Formula  Space group  System  Method  Remark  Result
HfO2:V,N (Pbcn, V cation fraction 6.25%, N anion fraction 3.12%)  -  σ = 0, single SQS configuration, Hf30V2O62N2  r²SCAN  not checked against measurements  total energy difference with respect to the polar Pca2_1 polymorph -1.3 meV per formula unit
Rh(C2H4)2Cp adsorbed on Rh(211)  -  -  r2SCAN+rVV10//rev-vdW-DF2  the same calculation in rev-vdW-DF2 missed its lab check; some starts fell apart, so it may be short-lived; the slab's lower magnetic state isn't used  formation energy (against Rh(C2H4)2Cp(g)) -3.50 eV; E_f [reference phases: Rh(s), CH4(g), H2(g)] 8.02 eV
Mn-substituted polar orthorhombic HfO2 with Mn on 6.25% of cation sites and 3.12% of the O sites vacant to compensate it  -  stress-free, one SQS (Hf30Mn2O62), homogeneous switching, polar layers become spacers and spacers become polar  r2SCAN+rVV10  -  cell volume per cation at the saddle point 33.24 Å^3; calculated electronic band gap (at the transition state) 2.5 eV
water-induced In–P bond scission in aqueous InCl2(H2O)-PH2 (a molecular model of InP)  -  hydrolysis in pure water, 3 additional explicit water molecules  PBE0-D3(BJ)/SMD//B3LYP-D4  this method missed its lab check; the metal has fewer neighbors than in many solids, so may react far more easily than its film; the metal may hold too few waters; ωB97M-V's barriers on metals are below measured ones  largest free energy barrier at 25 °C measured from the reactants or any preceding minimum 66.9 kJ mol⁻¹; common logarithm of the transition-state theory (TST) rate per bond per second in pure water at 25 °C 1.1
C  Fd-3m  Bi substitutional, each chemical potential set to the energy per atom of the pure element  HSE06  not converged with the cell's size; not checked against measurements  defect formation energy with EF halfway between the VBM and CBM 18.48 eV; equilibrium charge state for a mid-gap Fermi level 1 e; E_form at the VBM (q = +1) 15.84 eV; E_form at the VBM (q = 0) 20.41 eV; E_form at the VBM (q = -1) 25.70 eV
beta-Si3N4  P63/m  Nb on Si's site, charge +1, no free-carrier scattering, 1e20 defects/cm³, averaged over directions  PBEsol (partly with r2SCAN force constants) + T-matrix and Boltzmann transport  the same calculation in r2SCAN missed its lab check on dopants that give free carriers; may not be converged in the phonon mesh; this method makes the pure crystal's conductivity far too high  phonon thermal conductivity at 300 K with the defect's mass mismatch but unchanged force constants 85.8 W/(m K)
gas-phase reaction SiH3(OMe) → SiH4 + HCHO  -  -  r2SCAN-D4//PBE0-D3(BJ)  not checked against measurements  molar enthalpy of reaction, Δ_rH_m, at 298 K 173.1 kJ mol⁻¹
isolated system of one neutral titanium atom and one neutral molybdenum atom  -  lowest electronic state found, head-on collision, vs. center-of-mass energy  scalar-relativistic LDA  not checked against measurements  turning-point distance for a collision energy of 1 eV 1.474 Å; turning-point distance for a collision energy of 3 eV 1.435 Å; turning-point distance for a collision energy of 10 eV 1.343 Å; turning-point distance for a collision energy of 30 eV 1.201 Å; turning-point distance for a collision energy of 100 eV 0.994 Å; turning-point distance for a collision energy of 300 eV 0.796 Å
reactant complex of the gas-phase reaction CoCp(CO) + C6H5OH → CoH(OC6H5)Cp(CO)  -  triplet; second reactant: a molecular model of a phenolic hydroxyl; surface modeled: an oxidised carbon mask, or a resist  ωB97M-V//ωB97X-D3(BJ)  not checked against measurements  ΔH(298 K) relative to separated reactants -30.5 kJ mol⁻¹
densified a-SiO2  -  one HCl molecule, single-cell bottleneck in a ring containing 9 silicon and 9 oxygen atoms, center-to-nearest-atom distance 1.99 Å in the pristine glass, closest approach 1.51 Å between H and O  transition-state theory on r2SCAN+rVV10  not checked against measurements; the glass is a bond-switching model; for the intact gas, which may also react with the glass; the top is approximate, as no saddle converged; uncertain by an order of magnitude or more; a real film may be far more permeable  log₁₀[P/(mol m⁻¹ s⁻¹ Pa⁻¹)] (that cell, dilute gas, 25 °C) -54.6; log₁₀[P/(mol m⁻¹ s⁻¹ Pa⁻¹)] (that cell, dilute gas, 200 °C) -40.4; log₁₀[P/(mol m⁻¹ s⁻¹ Pa⁻¹)] (that cell, dilute gas, 400 °C) -33.1; log₁₀[P/(mol m⁻¹ s⁻¹ Pa⁻¹)] (that cell, dilute gas, 900 °C) -25.7
gas-phase dissociation Mo(cod)(CO)4⁺ → Mo(CO)4 + cod⁺  -  cod: 1,5-cyclooctadiene  ωB97M-V//ωB97X-D3(BJ)  not checked against measurements; far from the other functionals  0 K dissociation energy 4.10 eV
SiF2(ads) → SiF(ads) + F(ads) on Ni-terminated δ-Ni2Si(100) (axes b < a < c)  -  -  rev-vdW-DF2  not checked against measurements  ΔE of reaction with adsorbates at infinite separation 0.54 eV